## orthorhombic ordered In$_{0.5}$Al$_{0.5}$N in Pna2$_{1}$, No. 33, (010) face, N-terminated, with InAl beneath
r2SCAN results
surface energy: 2.0 J/m2

## Magnéli phase Ti$_{5}$O$_{9}$, (121) face, terminated by a half layer of O, with a half layer of O and O beneath
r2SCAN results
surface energy: 1.0 J/m2